| crystal | functional | calculated band gap E_g [eV] | measured |
|---|---|---|---|
| tetragonal molybdenum monoboride | TPSS | 0.00 | band gap 0 eV (α, metallic, no gap) |